DFT results

PBEsol+D3(BJ) gives KTlS (space group P21/m) a hole mass (harmonic mean over directions) of 0.664 m_e. r2SCAN+D3(BJ) predicts that tetragonal MgAl2Se4 (space group I-42m) has a hole mass (harmonic mean over directions) of 0.988 m_e. r2SCAN+D4 predicts that monoclinic KRbCaZn2Se4 (space group Cm) (remark: doubtful) has a hole mass (harmonic mean over directions) of 0.806 m_e. LDA predicts that monoclinic Al5NPAs3 (space group Cm) has a hole mass (harmonic mean over directions) of 0.423 m_e. PBEsol predicts that trigonal KRhTe2 (space group P-3m1) has a hole mass (harmonic mean over directions) of 0.594 m_e, a shear modulus (Hill average) of 25.43 GPa, a Young's modulus (Hill average) of 64.42 GPa, an elastic constant C11 of 97.06 GPa and an elastic constant C12 of 34.15 GPa. MGGAC gives monoclinic ordered Sc0.5In0.5WN3 (space group Pm) (remark: doubtful) a hole mass (harmonic mean over directions) of 0.883 m_e. rev-vdW-DF2 predicts that defect chalcopyrite MgGa2Se4 has a hole mass (harmonic mean over directions) of 0.381 m_e. r2SCAN predicts that orthorhombic ScAlTa2O8 (space group Imm2) has a hole mass (harmonic mean over directions) of 2.010 m_e. PBEsol predicts that monoclinic ordered AlP0.25As0.25Sb0.5 (space group Cm) has a hole mass (harmonic mean over directions) of 0.213 m_e, a shear modulus (Hill average) of 34.19 GPa, a Young's modulus (Hill average) of 86.89 GPa, a highest zone-centre vibration of the computed cell of 406.9 cm⁻¹, a Poisson's ratio (Hill average) of 0.271 and a Vickers hardness (empirical estimate) of 5.162 GPa. PBEsol predicts that trigonal SrAg2SeTe (space group P3m1) (remark: doubtful: the gap is so narrow that the bands may be inverted) has a hole mass (harmonic mean over directions) of 0.138 m_e. r2SCAN+D3(BJ)-ATM predicts that Ba2Zn2Sb2O (space group P63/mmc) has a hole mass (harmonic mean over directions) of 0.142 m_e. PBEsol gives In2Sc3N5 (space group R3m) a hole mass (harmonic mean over directions) of 0.786 m_e. BEEF-vdW predicts that tetragonal Li2CaTiO4 (space group I-42m) (remark: doubtful) has a hole mass (harmonic mean over directions) of 4.926 m_e. MS0 predicts that monoclinic YLuTa2O8 (space group C2) has a hole mass (harmonic mean over directions) of 1.779 m_e and an energy of mixing from YTaO4 and LuTaO4 in the C2/c structure of 1.299 meV/atom. r2SCAN+D3(BJ) gives cubic Ba2GaSbO6 (space group Fm-3m) (remark: doubtful) a hole mass (harmonic mean over directions) of 1.031 m_e. mBEEF predicts that trigonal SrAg2Te2 (space group P-3m1) has a hole mass (harmonic mean over directions) of 0.256 m_e. PBEsol gives triclinic Cs2Na2ZrS3Se (space group P1) (remark: doubtful) a hole mass (harmonic mean over directions) of 4.596 m_e. SCAN+rVV10 gives MgTiIrGa (space group F-43m) a hole mass (harmonic mean over directions) of 0.659 m_e. TASK predicts that Au3TeSe3Br (space group R3m) has a hole mass (harmonic mean over directions) of 1.099 m_e. r2SCAN gives ZnReO3 (space group R-3) (remark: doubtful) a hole mass (harmonic mean over directions) of 1.288 m_e. GLLB-SC predicts that orthorhombic YMoN3 (space group Ama2) has a hole mass (harmonic mean over directions) of 0.907 m_e. TASK predicts that orthorhombic ordered Mg0.75Hg0.25O (space group Pmmm) has a hole mass (harmonic mean over directions) of 1.031 m_e. BEEF-vdW predicts that cubic LiTiPdGa (space group F-43m) has a hole mass (harmonic mean over directions) of 1.058 m_e, a shear modulus (Hill average) of 56.89 GPa, a Young's modulus (Hill average) of 145.8 GPa, an elastic constant C11 of 143.2 GPa and an elastic constant C12 of 94.92 GPa. BLYP gives NaTl2AlF6 (space group Fm-3m) a hole mass (harmonic mean over directions) of 1.226 m_e, a shear modulus (Hill average) of 16.81 GPa, a Young's modulus (Hill average) of 44.40 GPa, an elastic constant C11 of 58.78 GPa and an elastic constant C12 of 32.43 GPa. TM predicts that rhombohedral CsRbK2BeAs2 (space group R3m) has a hole mass (harmonic mean over directions) of 1.567 m_e. optB86b-vdW predicts that hexagonal Mg2LaZnP3 (space group P6_3/mmc) has a hole mass (harmonic mean over directions) of 0.250 m_e. LDA predicts that BeCdSSe (space group Pmm2) has a hole mass (harmonic mean over directions) of 0.331 m_e, a shear modulus (Hill average) of 31.07 GPa, a Young's modulus (Hill average) of 81.96 GPa, a Poisson's ratio (Hill average) of 0.319 and a longitudinal speed of sound in a polycrystal of 4.891 km/s. vdW-DF-cx gives monoclinic KZrO3 (space group C2/m) (remark: doubtful) a hole mass (harmonic mean over directions) of 3.229 m_e. PBEsol+D3(BJ) predicts that trigonal SrZn2P2 (space group P-3m1) has a hole mass (harmonic mean over directions) of 0.211 m_e. r2SCAN predicts that tetragonal Na2TlPSe4 (space group I-42m) (remark: doubtful) has a hole mass (harmonic mean over directions) of 1.611 m_e. LDA gives trigonal GeHf2C3 (space group P3m1) a hole mass (harmonic mean over directions) of 1.423 m_e. PBEsol gives rhombohedral Y2Se3 (space group R-3c) a hole mass (harmonic mean over directions) of 0.417 m_e, a shear modulus (Hill average) of 20.10 GPa, a Young's modulus (Hill average) of 54.61 GPa, an elastic constant C11 of 89.57 GPa and an elastic constant C12 of 56.78 GPa.